{"formula": "interstitial H near the interface of ZrO2/SiO2 on Si(001)", "case": "2.7 Å into the amorphous SiO2 from interface 3, the second interface of SiO2 with ZrO2, bonded to 1 O at charge +1, bonded to 1 Si at charge -1", "xc": "HSE06", "remark": "one site in one model; not converged with the cell's size; this method missed its lab check", "thermodynamic transition level ε(+1/-1) relative to the Si valence band maximum [eV]": 0.45, "depth of the (+1/-1) transition level below the Si conduction band edge [eV]": 0.67, "Fermi level above the amorphous ZrO2 VBM at which charge states +1 and -1 have equal formation energy [eV]": 3.75, "(+1/-1) charge transition level below the CBM of amorphous ZrO2 [eV]": 1.31, "Fermi level above the amorphous SiO2 VBM at which charge states +1 and -1 have equal formation energy [eV]": 4.26, "(+1/-1) charge transition level below the CBM of amorphous SiO2 [eV]": 3.21}